Computed values

Within transition-state theory on optB88-vdW//r2SCAN+rVV10, MoOCl4 adsorbed on O-terminated TiN(111) with 1 ML O on the sites of the next N layer and H on 1/3 of the O atoms (0.93 nm² surface unit cell, gas-phase pressure of 10 Pa) (remark: not checked against measurements; includes a rearrangement of the surface) is found to have a lg θ<sub>eq</sub> for molecular adsorption at 250 °C, with no reactions considered of 0.0.
The etch step *NbOF2 + *F → NbOF3(g) (the Nb is an adatom, and takes F from the terrace) on Nb(110) at a terrace loading of 0.8 F/nm² (surface area of 1.23 nm² per cell) was studied in transition-state theory on rev-vdW-DF2//r2SCAN+rVV10 (remark: not checked against measurements; its electronic state is in doubt; the products lie above the transition state; the saddle may be that of another motion), where its base-10 logarithm of the rate constant over the barrier, in s⁻¹, at 25 °C equals 4.3, its base-10 logarithm of the rate constant over the barrier, in s⁻¹, at 250 °C equals 8.0 and its base-10 logarithm of the rate constant over the barrier, in s⁻¹, at 600 °C equals 9.9.
The (211) face of WSi<sub>2</sub> (tungsten disilicide) [I4/mmm] (outer planes as cut: Si/Si/W/Si at depths of 0.0/0.5/0.9/1.4 Å, axes: 3.2 × 3.2 × 7.9 Å) was studied in optB88-vdW//rev-vdW-DF2 (remark: not checked against measurements), where its surface energy per unit area (at mid-range chemical potentials) equals 2.42 J/m2.
Within ωB97M-V//r2SCAN+rVV10, NH3 adsorbed on bare hexagonal La2O3(0001) (coverage 0.83 per nm², intact) is found to have an electronic adsorption energy ΔE<sub>ads</sub>, exothermic negative of -0.69 eV.
Within PBEsol on HSE06 geometries, Cl on O's site next to a vacancy of O in monoclinic ZrO2 [P21/c] (charge -2, spin 1/2, on the O site with 4 Zr at a mean 2.21 Å and the O site with 3 Zr at a mean 2.09 Å, about C1 symmetry, nucleus: Zr with 6 O at 2.08 to 2.28 Å, 3.28 Å from the atom with the most spin) (remark: hardly checked against measurements for such a metal; the orbital term is left out, and may be large; the isotropic part lacks core polarization) is found to have a b(⁹¹Zr) (axial hf coupling, A∥ = a + 2b) of 3.76 MHz.
Within scalar-relativistic r2SCAN, a free pair of neutral magnesium and cesium atoms (lowest state found, referenced to the free atoms) (remark: not checked against measurements) is found to have an energy relative to the separated atoms at R = 1.8 Å of 10.59 eV, an energy relative to the separated atoms at R = 2 Å of 6.153 eV, an energy relative to the separated atoms at R = 2.2 Å of 3.740 eV, an energy relative to the separated atoms at R = 2.4 Å of 2.339 eV, an energy relative to the separated atoms at R = 2.6 Å of 1.479 eV and an energy relative to the separated atoms at R = 2.8 Å of 0.940 eV.
an interstitial indium impurity in amorphous hydrogenated silicon-rich nitride (SiN:H, 13% H) (charge state 0, averaged over the lowest-energy site in each cell) was studied in r²SCAN (remark: this method missed its lab check; the glass is a bond-switching model; charge or spin leaves the guest in some cells), where its nearest-neighbour distance from In equals 2.65 Å.
Within r2SCAN+rVV10, a cluster of 2 Ni atoms on the 2×1-reconstructed Si(100) surface with one H adsorbed on each dimer atom (best structure found, including reacted configurations) (remark: an atom lies within the surface; it reacts with the surface, and a lower structure may well be missing) is found to have a shortest Ni-Ni bond length in the cluster of 2.42 Å, a nearest-neighbor distance to a surface Si atom of 2.27 Å, a cluster net charge from Bader analysis of -0.49 e, a Hirshfeld net spin population N↑ − N↓ of the cluster of 0.0 Bohr magnetons and an E<sub>adh</sub> (vs. isolated cluster at its as-adsorbed geometry, positive if bound) of 6.56 eV.
Within ωB97X-D3(BJ), gaseous TiCl4(OMe2) (name: tetrachloro(dimethyl ether)titanium) is found to have a min. Ti-Cl distance (centre to ligand) of 2.190 Å, a maximum centre-to-ligand Ti–Cl distance of 2.207 Å, a titanium–oxygen distance of 2.300 Å, a minimum Cl-Ti-Cl angle of 96 degrees, a largest Cl–Ti–Cl bond angle of 120 degrees and a minimum bond angle θ(Cl–Ti–O) of 81 degrees.
The reaction SiHCl3(g) → SiHCl2* + Cl* (dissociative adsorption; SiHCl2 goes to the Ge atom and Cl to the Si atom) at the two atoms of one dimer (bare Si and bare Ge) on H-terminated Si(001)-(2×1) except at the reaction site (A = 2.36 nm² per surface cell) was studied in r2SCAN+rVV10, where its d(Si–Ge) at the TS (bond formed) equals 3.01 Å, its d(Cl–Si) at the TS (bond formed) equals 2.38 Å, its R(Si-Cl) in the transition-state geometry, bond broken equals 2.18 Å and its lower-bound estimate of the transition structure's imaginary frequency equals 85 cm-1.
the gas-phase dissociation GeCl2(NMe2) → GeCl2 + NMe2 was studied in PBE0-D3(BJ)//ωB97X-D3(BJ) (remark: not checked against measurements), where its 0 K bond dissociation energy equals 1.25 eV.
Within r²SCAN, m-phase (P21/c) ZrO<sub>2</sub> containing 12.5 at.% La on a cation basis and compensating V_O on 3.12% of the O sites, with La successively filling adjacent cation planes parallel to (001) of the polar phase (variable-cell relaxation to zero stress, Zr<sub>28</sub>La<sub>4</sub>O<sub>62</sub> supercell) is found to have a mean static dielectric constant at fixed strain of 22.8, a minimum principal value of the static relative permittivity tensor at fixed strain of 19.5, an intermediate principal low-frequency dielectric constant at constant strain, ionic plus electronic of 23.7 and a largest principal static dielectric constant at fixed strain of 25.0.